First-principles data

r²SCAN predicts that the coincidence interface of tetragonal WSi2(110) with N-terminated TiN(111) (4:9 coincidence cell, rotation angle 0.2°, TiN strained by 1.2% and 0.4%) (remark: an idealized interface; a lower structure may exist) has a r$_{min}$(Si–N) across the interface of 1.70 Å, a r$_{min}$(Si–Ti) across the interface of 2.63 Å, a r$_{min}$(W–N) across the interface of 2.03 Å and a r$_{min}$(W–Ti) across the interface of 2.76 Å.